When Y4BiPSe2 [P2/m, #10] is calculated with r2SCAN+rVV10, the Y 4d projected DOS at the Fermi level (states/eV per Y atom) is 0.62, the Bi 6s projected DOS at the Fermi level (states/eV per Bi atom) is 0.003, the Bi 6p projected DOS at the Fermi level (states/eV per Bi atom) is 0.13, the P 3p projected DOS at the Fermi level (states/eV per P atom) is 0.068 and the Se 4p projected DOS at the Fermi level (states/eV per Se atom) is 0.074.

We ran r²SCAN on ZrCu2As2 [P-3m1, #164] and found that its interband ε2 at 0.5 eV is 23, its interband ε2 at 0.75 eV is 26, its interband ε2 at 1 eV is 26, its interband ε2 at 1.25 eV is 22, its interband ε2 at 1.5 eV is 18 and its interband ε2 at 2 eV is 15.

When half-Heusler ZrRhBi is calculated with r²SCAN, the electron band mass is 1.30 m0.

We ran r2SCAN+rVV10 on VSb [Pmma, #51] and found that its V 3d projected DOS at the Fermi level (states/eV per V atom) is 0.85, its Sb 5s projected DOS at the Fermi level (states/eV per Sb atom) is 0.032 and its Sb 5p projected DOS at the Fermi level (states/eV per Sb atom) is 0.35.

We ran r2SCAN+U+rVV10 on MoHC2O3Cl6 [P-1, #2] and found that its 2p orbital population per O atom (occupied states) is 4.4, its VBM-referenced center of mass of the occupied O 2p partial DOS is -4.14 eV, its 3p orbital population per Cl atom (occupied states) is 5.2 and its VBM-referenced center of mass of the occupied Cl 3p partial DOS is -2.11 eV.

We ran r²SCAN on Ba2AlSn2 [Ibam, #72] and found that its interband ε2 at 0.5 eV is 17, its interband ε2 at 0.75 eV is 7.0, its interband ε2 at 1 eV is 6.8, its interband ε2 at 1.25 eV is 7.0, its interband ε2 at 1.5 eV is 8.9 and its interband ε2 at 2 eV is 12.

We ran r²SCAN on GdV6Sn6 [P6/mmm, #191] and found that its nearest-neighbour spacing d(V–V) is 2.79 Å, its nearest-neighbour bond length d(V–Sn) is 2.80 Å and its nearest-neighbour bond length d(Gd–Sn) is 3.10 Å.

When Ni9Zn2Ga [P4/mmm, #123] is calculated with r²SCAN, the unscreened plasma frequency is 4.56 eV, the Fermi-surface rms average of vF is 3.63 ×10⁵ m/s, the ρ0 × λ is 10.6 ×10⁻¹⁶ Ω m², the ωp,min is 4.26 eV, the highest plasma frequency ωp in any direction is 4.70 eV and the resistivity–mean free path product along the best axis is 9.82 ×10⁻¹⁶ Ω m².

When La6AsP5 [C2/m, #12] is calculated with r2SCAN+rVV10, the As 4p-band center vs. EF (occupied states) is -1.45 eV, the 3p orbital population per P atom (occupied states) is 4.0 and the P 3p-band center vs. EF (occupied states) is -1.53 eV.

When NbIrSe4 [Pmn2_1, #31] is calculated with r2SCAN+rVV10, the linear pressure coefficient of Eg is -35.4 meV/GPa, the calculated band gap volume deformation potential is 1.25 eV, the calculated aV (lowest direct gap) is 1.38 eV and the bulk modulus B is 35.2 GPa.

We ran r²SCAN on BaLaCuRuO6 [I-4, #82] and found that its average on-site plus induced spin moment μs per Cu is 0.79 μB and its average on-site plus induced spin moment μs per Ru is 2.75 μB.

We ran r2SCAN shifted to the HSE06 gap on BaCu(SeO4)2 [P-1, #2] and found that its long-wavelength index of refraction is 1.75, its high-frequency dielectric constant is 3.07, its real refractive index (589 nm) is 1.77, its Δn (long-wavelength limit) is 0.074, its Δn at 589 nm is 0.081 and its V-number is 55.

We ran r²SCAN on RbBaPO4 [Pnma] and found that its a-axis hole effective mass is 6.1 m0, its hole effective mass along [001] is 7.1 m0 and its m*h,b is 7.8 m0.

When La2Ir2O7 [Fd-3m, #227] is calculated with r²SCAN, the largest sphere-integrated spin magnetic moment is 0.35 μB.

When RbK2AlP2 [Ibam] is calculated with r2SCAN+rVV10, the electron effective mass along a is 0.22 m0, the electron m* (∥ b) is 0.30 m0 and the me* along c is 0.31 m0.

When CoRhF6 [C2, #5] is calculated with r2SCAN+U, the elastic constant C46 is 5.2 GPa.

We ran r2SCAN+rVV10 on C11H12O4 [P-1, #2] and found that its nearest-neighbour bond length d(C–H) is 1.08 Å, its nearest-neighbour bond length d(C–O) is 1.23 Å and its nearest-neighbour spacing d(C–C) is 1.35 Å.

When K2B10O14(OH)4·H2O [P-1] is calculated with r2SCAN shifted to the HSE06 gap, the long-wavelength index of refraction is 1.52, the high-frequency dielectric constant is 2.30, the real refractive index (589 nm) is 1.52, the Δn (long-wavelength limit) is 0.064, the Δn at 589 nm is 0.066 and the V-number is 84.

When CaNb(BO3)2 [R-3, #148] is calculated with r²SCAN, the electron effective mass for density of states calculations is 9.0 m0, the 300 K effective density of conduction-band states NC is 6.8e+20 cm⁻³, the separation between the lowest conduction band and the next one of the same spin is 0.04 eV, the separation between the spin-up and spin-down conduction band minima is 0.38 eV, the effective mass (holes) is 13 m0 and the m*_DOS,h is 10 m0.

We ran r²SCAN on BaNd2Ti3O10 [Cmcm, #63] and found that its average Bader charge of Ba is 1.63 e, its average Bader charge of Nd is 2.24 e, its average Bader charge of Ti is 2.32 e and its average Bader charge of O is -1.31 e.

We ran r²SCAN on Ni3Ir [Pmmn] and found that its ρλ along the worst axis is 12.8 ×10⁻¹⁶ Ω m² and its charge-current spin polarization Pj is 55 %.

We ran r²SCAN on ordered Ba1.5Sr1.5Ga2 [Amm2, #38] and found that its d ln μ/d ln V of the magnetic moment μ is 1.94 and its bulk modulus B is 21.1 GPa.

We ran r²SCAN on Cr2IrB2 [Cmcm] and found that its average Bader charge of Cr is 0.97 e, its average Bader charge of Ir is -0.90 e and its average Bader charge of B is -0.52 e.

When La2Co4InGe3 [P-4m2, #115] is calculated with r²SCAN, the 4p orbital population per Ge atom (occupied states) is 3.1 and the Ge 4p-band center vs. EF (occupied states) is -3.09 eV.

When Sr2N [P-3m1] is calculated with r2SCAN+rVV10, the Sr-site Vzz is -0.32 ×10²¹ V/m², the asymmetry parameter of the electric field gradient at Sr is 0.00, the modulus of the strontium nuclear quadrupole coupling e²Qq/h is 2.33 MHz, the highest zero-field quadrupole resonance frequency of the Sr nuclei is 0.389 MHz, the N-site Vzz is 0.78 ×10²¹ V/m² and the asymmetry parameter of the electric field gradient at N is 0.00.

When ordered AlSb0.5P0.5 [I-42d, #122] is calculated with HSE, the calculated minimum direct band gap is 1.79 eV, the calculated band gap with SOC is 1.70 eV and the calculated smallest same-k valence-to-conduction gap with SOC is 1.70 eV.

When Mg6GaSn [P4/mmm, #123] is calculated with r²SCAN, the elastic constant C11 is 86.6 GPa, the elastic constant C12 is 27.5 GPa, the elastic constant C13 is 26.8 GPa, the elastic constant C33 is 86.5 GPa, the elastic constant C44 is 25.5 GPa and the elastic constant C66 is 27.1 GPa.

When Ba4Mn3ZrO12 [R-3m] is calculated with r2SCAN+U, the elastic constant C11 is 241 GPa, the elastic constant C12 is 78.0 GPa, the elastic constant C13 is 71.6 GPa, the elastic constant C33 is 283 GPa, the elastic constant C44 is 45.1 GPa and the elastic constant C14 is -0.3 GPa.

We ran r²SCAN on TiCuIn2 [P4/mmm, #123] and found that its total magnetic moment per atom is 0.00 μB per atom.

Experiment gives TlCl (CsCl structure, Pm-3m) a band gap of 3.25 eV (4.2 K, indirect, X6+ to R6-). We ran GW (G0W0 from r2SCAN) on TlCl [Cmcm, #63] and found that its calculated energy band gap is 3.99 eV.

When Y3Cu2Au4 [C2/m, #12] is calculated with r²SCAN, the Y 4d projected DOS at the Fermi level (states/eV per Y atom) is 0.90, the Cu 3d projected DOS at the Fermi level (states/eV per Cu atom) is 0.077 and the Au 5d projected DOS at the Fermi level (states/eV per Au atom) is 0.060.

When YSc2MgZn4 [R-3m, #166] is calculated with r²SCAN, the atomic volume is 19.3 Å3/atom.